Within SevenNet-0 (machine-learned potential), Hf2SiN4 (R3m) (remark: doubtful: it relaxed to a cell whose proportions differ from the given one's by over 8%) is found to have a lowest optical phonon at the zone centre (negative if imaginary) of -131.4 cm⁻¹. Within PET-OMat-S (machine-learned potential), V6BiSb (P-6m2) is found to have a lowest optical phonon at the zone centre (negative if imaginary) of 94.22 cm⁻¹. WMn3O8 (C2/m) was studied in PET-OMat-S (machine-learned potential), where its lowest optical phonon at the zone centre (negative if imaginary) equals 70.17 cm⁻¹. ordered Si0.5Ge0.5 (Cm) (at a pressure of 1 GPa) was studied in MACE-MPA-0 (machine-learned potential), where its lowest optical phonon at the zone centre (negative if imaginary) equals 99.62 cm⁻¹. cubic BaF2 (Fm-3m) was studied in DFT-PBE, where its lowest optical phonon at the zone centre (negative if imaginary) equals 163.8 cm⁻¹, its mean electronic relative permittivity equals 2.340, its long-wavelength refractive index (mean over directions) equals 1.530 and its birefringence (extraordinary less ordinary index) equals 0.000. Experimentally, it has an electronic permittivity of 2.16 and a refractive index of 1.475 (cubic, at 589 nm). Within GFN1-xTB (tight binding), Sn2GeSi (Pmm2) (+2% biaxial strain in the (001) plane) is found to have a lowest optical phonon at the zone centre (negative if imaginary) of 19.78 cm⁻¹. Within DFT-r2SCAN, ZnCdTe2 (P-4m2) (+3.6% biaxial strain in the (001) plane, other dimensions held) is found to have a lowest optical phonon at the zone centre (negative if imaginary) of 49.42 cm⁻¹. A two-dimensional structure of HfSTe (biaxially strained in plane by +0.5%) was studied in PET-MAD-S 1.6 (machine-learned potential), where its lowest optical phonon at the zone centre (negative if imaginary) equals 95.69 cm⁻¹. Within DFT-PBEsol, a two-dimensional structure of CuTe (biaxially strained in plane by +4.5%) is found to have a lowest optical phonon at the zone centre (negative if imaginary) of 66.10 cm⁻¹. ZrSiS (P4/nmm) (+1% biaxial strain in the (001) plane, other dimensions held) was studied in DFT (LDA), where its lowest optical phonon at the zone centre (negative if imaginary) equals 132.5 cm⁻¹. TeSe (P3_221) (+1.6% (0001) biaxial strain) was studied in PBE+D3(BJ), where its lowest optical phonon at the zone centre (negative if imaginary) equals 41.26 cm⁻¹. chloromagnesite (MgCl2) was studied in PBE+D3(BJ), where its lowest optical phonon at the zone centre (negative if imaginary) equals 156.9 cm⁻¹, its mean electronic relative permittivity equals 2.871, its long-wavelength refractive index (mean over directions) equals 1.694 and its birefringence (extraordinary less ordinary index) equals -0.075. In the lab, MgCl2 (R-3m) shows a refractive index of 1.675 (at 589 nm).